First-principles data

[scalar-relativistic r2SCAN] free pair of neutral potassium and antimony atoms, lowest electronic state found, classical scattering, repulsive part of the potential, K projectile on a stationary Sb target, lab-frame energy (remark: not checked against measurements): nuclear stopping cross section at 132 eV = 233 eV Å², nuclear stopping cross section at 396 eV = 410 eV Å², nuclear stopping cross section at 1321 eV = 692 eV Å², nuclear stopping cross section at 3963 eV = 1020 eV Å²
[HSE06 on r2SCAN geometries] amorphous Ga₂O₃, Ga atom (bonded to 5 O; 3.81 Å from the defect) at interstitial H (charge -1; as H on metal; nearest metals Ga at 1.5 Å, Ga at 2.9 Å, Ga at 2.9 Å, Ga at 3.0 Å and Ga at 3.3 Å) (remark: such values missed their lab check; a learned potential made the glass; usually not the lowest form at this charge; the sign means little, as η is near 1): nuclear quadrupole coupling constant C_Q of ⁷¹Ga = 23.3 MHz
[ωB97M-V/SMD//B3LYP-D4] the aqueous cleavage of the Si-N bond of Si(OH)3-NHSiH3 (a cluster model of silicon nitride) by F⁻, no further explicit waters, etchant at 1 mol/L, associative path (remark: this method missed its lab check; with so few waters the separated reactants lie too high, so the etchant seems too reactive): electronic complexation energy (reactant complex minus separated reactants) = -56.9 kJ/mol, ΔE_elec of TS1 (Si-F formation) vs. separated reactants = -48.0 kJ/mol, E_elec rel. to isolated reactants (INT, adduct) = -86.9 kJ/mol, electronic energy ΔEel of the second TS (H transfer with rupture of the Si–N bond) referenced to the infinitely separated reactants = 4.6 kJ/mol, ΔE_elec of the product complex vs. separated reactants = -82.1 kJ/mol
[harmonic transition-state theory on rev-vdW-DF2] the reaction MoO2NCl* + H* → MoO2N* + HCl* on Mo/N-terminated β-Mo2N(001) (remark: this method missed its lab check on barriers; the program warned about an electronic state; only an estimate, as no saddle converged): log10(kf/s⁻¹) at 200 °C, per site at unit coverages = -4.9, log10(kf/s⁻¹) at 300 °C, per site at unit coverages = -1.3, log10(kf/s⁻¹) at 400 °C, per site at unit coverages = 1.2, log10(k_rev/s⁻¹) at 300 °C, per site at unit coverages = 13.1
[B2GP-PLYP-D3(BJ)//ωB97X-D3(BJ)] gas-phase negative ion formation via e⁻ + ZrOI₂ → ZrOI + I⁻ (remark: not checked against measurements): Eth (thermochemical, 0 K) = 0.85 eV
[r²SCAN] amorphous In-Ga oxide (In:Ga = 2:1), O atom (bonded to 1 In and 2 Ga; 3.11 Å from the defect) at interstitial H (charge +1; as a hydroxyl; nearest metals Ga at 2.4 Å, In at 2.7 Å, Ga at 2.8 Å, Ga at 3.0 Å and In at 3.2 Å) (remark: such values missed their lab check; a learned potential made the glass): ¹⁷O quadrupolar coupling constant C_Q = 2.27 MHz, EFG asymmetry parameter η = 0.35
[PBEsol (partly with r2SCAN force constants) + T-matrix and Boltzmann transport] wurtzite AlN in P63mc, Ta on Al's site, charge +2, no free-carrier scattering, averaged over directions (remark: the same calculation in r2SCAN missed its lab check on dopants that give free carriers; the defect's scattering is probably a little low): 300 K lattice thermal conductivity at a defect density of 1E17 cm-3 = 310 W/mK, phonon thermal conductivity at room temperature and a defect density of 1 × 10¹⁸ cm⁻³ = 290 W/mK, κL at room temperature with 1 × 10¹⁹ defects/cm³ = 217 W/mK, kph (300 K, defect conc. 1e20 cm⁻³) = 95.0 W/mK, κL at room temperature with 1 × 10²¹ defects/cm³ = 24.0 W/mK
[PBEsol] rhodium adatom on the Al termination of CsCl-type RhAl(210), unreconstructed, termination with the lowest surface energy (remark: not checked against measurements): effective formation energy (stoichiometric bulk reference, 300 °C) = 0.68 eV
[r2SCAN+rVV10] amorphous Ta₂O₅ surface bearing 4.7 OH groups per nm², tricarbonyl(trimethylenemethane)ruthenium adsorbed on a full inhibitor layer of trimethoxy(propyl)silane (bound by Si(nPr)(OMe)3 + H* → SiC5H13O2* + CH4O; 1.6 per nm²), less one molecule per cell,, slab cell with a surface area of 1.27 nm² (remark: not checked against measurements; one patch of a glass that a learned potential made; the slab has a lower form): adsorption energy of the intact molecule, negative when bound = -0.71 eV
[HSE06 on r2SCAN geometries] amorphous InGaZnO₄, O atom (bonded to 1 In, 2 Ga and 1 Zn; 3.44 Å from the defect) at an O vacancy holding one H (charge +1; as H on metal; the missing O was bonded to 3 In and 1 Ga; nearest metals In at 1.9 Å, In at 2.1 Å, Ga at 2.4 Å, In at 2.4 Å and Ga at 3.3 Å) (remark: such values missed their lab check; a learned potential made the glass; includes a lasting rearrangement of the glass): ¹⁷O quadrupolar coupling constant C_Q = 2.89 MHz
[ωB97M-V/C-PCM//B3LYP-D4] the aqueous cleavage of the Si-Ge bond of Si(OH)3-GeH3 (a cluster model of SiGe) by OH⁻, 3 further explicit waters, etchant at 1 mol/L, associative path (remark: this method missed its lab check; ωB97M-V's barriers for Ge and SiGe are far above those from measured etch rates): effective activation Gibbs energy at 25 °C (maximum rise above the lowest preceding minimum, reactants included) = 53.8 kJ/mol, log10 of the pseudo-first-order Eyring rate constant per bond in s⁻¹ at 25 °C and 1 mol/L etchant = 3.4
[HSE06 ΔSCF] atomistic model 3 of SiO₂ on the basal planes of 4H-SiC, C atom (bonded to 3 Si at 1.78 to 1.79 Å; 0.0 Å from the defect's centre; 0.8 Å into the 4H-SiC from the interface at the C face (000-1) of 4H-SiC) at a C dangling bond (backed by three Si) (charge -1; 0.8 Å into the 4H-SiC from the interface at the C face (000-1) of 4H-SiC) in a stack (remark: atoms' shifts narrowly missed their lab check; one small model of the interface): C 1s binding energy minus its average over interior sites of the 4H-SiC without the defect = -2.34 eV
[DD-PBE0 on HSE06 geometries] zircon-type hafnium silicate, B_Si, charge +1, spin 1, about C2v symmetry, nucleus: B with 4 O at 1.41 to 1.55 Å, part of the defect, 1.55 Å from the atom with the most spin (remark: a lower, rearranged state exists): isotropic ¹¹B hyperfine coupling constant = -19.2 MHz, ¹¹B anisotropic hyperfine constant b (A∥ = a + 2b) = -1.33 MHz, CQ(¹¹B) = -1.47 MHz, ∫(ρ↑ − ρ↓) dV over the atom's Voronoi cell = -0.027 electrons
[RPBE] the Al vacancy on Al/Y-terminated D019 Al3Y(10-10), ideal cut, lowest-energy termination (remark: the same calculation in r2SCAN missed its lab check on pure metals' adatoms; a lower path may exist): migration barrier across [001] = 2.44 eV, activation energy for diffusion perpendicular to [001] (formation + migration), stoichiometric crystal at 300 °C = 3.51 eV, energy barrier for migration transverse to [001] from the lowest metastable minimum on the path = 1.93 eV
[r²SCAN] amorphous In₂O₃, O atom (bonded to 3 In; 3.10 Å from the defect) (the higher in shift of 2 such) at an O vacancy holding one H (charge +1; as H on metal; the missing O was bonded to 3 In; nearest metals In at 2.1 Å, In at 2.3 Å, In at 3.1 Å, In at 3.7 Å and In at 3.9 Å) (remark: not checked against measurements; a learned potential made the glass; includes a lasting rearrangement of the glass; without the cell's charged background, about 0.2 eV higher per unit of positive charge; with the core hole its sign may differ): initial-state contribution to the O 1s binding energy shift from the average over O atoms in the defect-free film = -0.08 eV, initial-state chemical shift of the O 1s XPS binding energy from the same atom's defect-free value = 0.02 eV
[RPBE] a single Cu adatom on Ti(0001) (remark: the same calculation in r2SCAN+rVV10 missed its lab check on barriers): adatom migration barrier for hopping in the most favorable direction = 0.024 eV